MgGa2Te4 (I-4) by the study of doping limits (r2SCAN, against HSE06's band edges) => depth of the n-type pinning level below the bottom of the conduction band 0.68 eV, p-type pinning energy relative to the VBM 0.67 eV